DFT results

LDA gives NbHf₂FeO₈ in #35 a largest local spin magnetic moment μ_spin of 3.905 μ_B.